TiHf2VO8 (space group C222) / PBEsol / atomic volume 12 Å^3/atom
Al3TeSe2 (space group C2/m) / PET-OMat-S+D3(BJ) (machine-learned potential) / atomic volume 27 Å^3/atom